DFT results

CdAl4P4Se (space group R3m) was studied in mBEEF (remark: doubtful: it includes the strain energy of another functional's geometry), where its formation energy from the elements equals -0.72 eV atom⁻¹.
LaY2Tl3S3TeSe2 (space group Cm) was studied in HSE06, where its formation energy from the elements equals -1.56 eV atom⁻¹.
Within PBEsol, Na2LaBiS4 (space group P2/m) is found to have a formation energy from the elements of -1.33 eV atom⁻¹.
Sr2CdCu (space group R3m) was studied in r²SCAN, where its formation energy from the elements equals -0.14 eV atom⁻¹.
La2IrPd (space group Amm2) was studied in PET-OMat-S (machine-learned potential), where its formation energy from the elements equals -0.78 eV atom⁻¹.
PbSi3CGe3 (space group Amm2) was studied in PBEsol, where its formation energy from the elements equals 0.43 eV atom⁻¹.
Within PBEsol, In3GaSbPAs2 (space group Cm) is found to have a formation energy from the elements of -0.15 eV atom⁻¹.
Within PBEsol, Ga3Al2P2Sb3 (space group R3m) is found to have a formation energy from the elements of -0.23 eV atom⁻¹.
Rh3In4 (space group Cmmm) was studied in WC (remark: doubtful: it includes the strain energy of another functional's geometry), where its formation energy from the elements equals -0.41 eV atom⁻¹.
VNbGe4 (space group C2/m) was studied in PET-OMAD-S (machine-learned potential), where its formation energy from the elements equals -0.28 eV atom⁻¹.
TaRu4Al3 (space group P4/mmm) was studied in PBEsol, where its formation energy from the elements equals -0.69 eV atom⁻¹.
BaCaAsF (space group P4/nmm) was studied in SevenNet-l3i5+D3(BJ) (machine-learned potential), where its formation energy from the elements equals -2.16 eV atom⁻¹.